Calculated properties

When an O atom (bonded to 1 Ga and 3 Zn; 3.90 Å from the defect) at interstitial H (charge +1; as a hydroxyl; nearest metals Zn at 2.5 Å, Zn at 2.5 Å, Zn at 2.5 Å, In at 2.6 Å and Zn at 3.1 Å) in amorphous 1:3:6 indium-gallium-zinc oxide is calculated with r²SCAN (remark: such values missed their lab check; a learned potential made the glass), the quadrupole coupling C_Q of ¹⁷O is 3.94 MHz and the field-gradient asymmetry η is 0.14. We ran ωB97M-V//ωB97X-D3(BJ) on the gas-phase dissociation AlCl2(OtBu)⁻ → AlCl(OtBu)⁻ + Cl (remark: not checked against measurements) and found that its dissociation energy at 0 K is 3.87 eV. We ran LAK on r2SCAN geometries on an O atom (neighbours Ga at 1.89 Å (which has 4 O), In at 2.07 Å (5 O), In at 2.26 Å (4 O); 3.91 Å from the defect) at an O vacancy holding one H (charge 0; as H on metal; the missing O was bonded to 2 In and 2 Zn; nearest metals In at 2.1 Å, Zn at 2.4 Å, In at 2.4 Å, Zn at 2.6 Å and Ga at 4.1 Å) in amorphous InGaZnO4 of low density (5.24 g/cm³) (remark: a learned potential made the glass; this form is never the stable one in HSE06) and found that its net s spin on the atom (in its PAW sphere) is 0.007 electrons and its net p spin on the atom (in its PAW sphere) is 0.060 electrons. When one N atom replacing one O atom in amorphous In-Ga-Zn oxide (In:Ga:Zn atomic ratio 10:1:1) (at an O site originally bonded to In at 2.07 Å, In at 2.10 Å, In at 2.16 Å, Fermi level at the conduction band minimum, against ½N2 and ½O2) is calculated with DD-PBE0 (remark: a learned potential made the glass; not checked against measurements, and a related check on crystals missed; a single hole may be bound too weakly; one site in one model), the formation energy (charge 0) is 4.48 eV. When the reaction C2H5O* + H2O → EtOH + OH* at a full inhibitor layer of ethanol (bound by EtOH + OH* → C2H5O* + H2O; 5.9 per nm²) on amorphous HfO2 surface with an OH density of 6.7 nm⁻² (1.19 nm² cell, gas at 10 Pa) is calculated with transition-state theory on r2SCAN+rVV10 (remark: this method missed its lab check on layers' densities and losses; one patch of a glass that a learned potential made; the reference surface relaxed to a lower form), the log10 of the net rate per site in s⁻¹, ignoring competing reactions (150 °C) is 3.7, the log10 of the net rate per site in s⁻¹, ignoring competing reactions (250 °C) is 4.2, the log10 of the net rate per site in s⁻¹, ignoring competing reactions (350 °C) is 4.0 and the log10 of the net rate per site in s⁻¹, ignoring competing reactions (450 °C) is 3.7. When an O atom (in CH2O2; bonded to C, and to Si of the surface) of reacted HCOOH (turned into C2H5O2 (with CH3 from the slab, on Si)) on amorphous SiO2 with 4.1 Si-CH3 per nm² (coverage 0.69 per nm²) is calculated with r2SCAN on r2SCAN+rVV10 geometries (remark: one small patch, and a learned potential made the glass; other products may be lower), the Bader charge of O (ground state) is -1.40 e, the Bader charge of O (with the core hole, counting its charge) is -0.78 e and the adsorbate's gain of Bader electrons with the core hole (which overstates the charge transfer) is 0.37. When an unsaturated bond on a C atom bonded to three Si atoms, close to the interface of SiO2 on 4H-SiC(11-20) (0.8 Å into the 4H-SiC from interface 1, total charge 0, reaction: C• + H2 → C-H + H) is calculated with RPBE (remark: one path at one site in one model; the same calculation in HSE06 missed its lab check), the energy of the initial state relative to the neutral dangling bond alone and H2 in the gas is 0.57 eV, the energy of the transition state relative to the neutral dangling bond alone and H2 in the gas is 0.89 eV, the energy of the final state relative to the neutral dangling bond alone and H2 in the gas is 0.54 eV and the reaction energy from separated reactants to separated products is 0.34 eV. We ran RPBE//rev-vdW-DF2 on SiH3N(C(CH3)(NCH3))(CH3) adsorbed on Sc/Si-terminated ScSi(010) (axes c < a < b) (remark: the same calculation in rev-vdW-DF2 missed its lab check on binding energies) and found that its harmonic free energy of adsorption at 10 Pa (200 °C) is 0.66 eV, its harmonic free energy of adsorption at 10 Pa (300 °C) is 0.99 eV and its harmonic free energy of adsorption at 10 Pa (400 °C) is 1.31 eV. When O3 on fluorinated β-phase Ga2O3(010) with terminal and bridging F densities of 2.9 and 8.7 nm⁻² (coverage 0.73 per nm², intact) is calculated with rev-vdW-DF2//r2SCAN+rVV10 (remark: not checked against measurements; the surface is metastable, as it has a lower form), the adsorption energy (negative if bound) is -0.63 eV. We ran r2SCAN-D4//ωB97X-D3(BJ) on the gas-phase ion-pair formation e⁻ + InH2(NEt2) → InH2⁻ + NEt2⁺ (rearranged) + e⁻ (remark: not checked against measurements) and found that its thermochemical threshold energy at 0 K is 6.36 eV. We ran scalar-relativistic r2SCAN on a two-atom system of uncharged K and Pt in free space (lowest electronic state found, positive if the Pt end is positive) and found that its dipole moment (2.2 Å apart) is -6.73 D. When the gas-phase reaction vtms → Si(CH2)(CH3)2 + C2H4 (vtms: vinyltrimethylsilane, SiC5H12) is calculated with ωB97M-V//PBE0-D3(BJ) (remark: not checked against measurements), the reaction enthalpy at 298 K is 221.0 kJ/mol. We ran harmonic transition-state theory on optB88-vdW//rev-vdW-DF2 on the conversion of adsorbed Rh(C2H5)Cl2 and adsorbed hydrogen into adsorbed RhCl2 and adsorbed C2H6 on Al/Rh-terminated RhAl(110) (remark: the same calculation in rev-vdW-DF2 missed its lab check on barriers) and found that its log10 of the forward rate constant in s⁻¹ (200 °C, per site at unit coverages) is 4.8, its log10 of the forward rate constant in s⁻¹ (300 °C, per site at unit coverages) is 6.3, its log10 of the forward rate constant in s⁻¹ (400 °C, per site at unit coverages) is 7.5 and its log10 of the backward rate constant in s⁻¹ (300 °C, per site at unit coverages) is 1.7. We ran ωB97M-V//ωB97X-D3(BJ) on the gas-phase dissociation ZrMe4⁻ → ZrMe3 + CH3⁻ (remark: not checked against measurements) and found that its dissociation energy at 0 K is 3.24 eV. When an In atom (neighbours O at 2.05, 2.12, 2.14 and 2.32 Å; nearest metal Zn at 3.21 Å; 1.99 Å from the defect) with the most spin in its sphere at an O vacancy (charge +1; the missing O was bonded to 3 In and 1 Zn; nearest metals In at 2.0 Å, In at 2.3 Å, Zn at 2.4 Å, In at 2.4 Å and Zn at 3.2 Å) in amorphous 4:1:1 indium-gallium-zinc oxide is calculated with LAK on r2SCAN geometries (remark: a learned potential made the glass; it may ionize in a larger cell; this form is never the stable one in HSE06), the net s spin on the atom (in its PAW sphere) is 0.094 electrons, the net p spin on the atom (in its PAW sphere) is 0.079 electrons and the net d spin on the atom (in its PAW sphere) is 0.005 electrons. We ran ωB97M-V//r2SCAN+rVV10 on the etch reaction 1/2 Al2O3(s) + 3 HCl(g) + 2 PMe3(g) → AlCl3(PMe3)2(g) + 1.5 H2O(g) of Al2O3 in its bulk form (R-3c) (remark: only r2SCAN+rVV10 has a lab check's verdict) and found that its overall reaction energy per atom removed is -0.75 eV.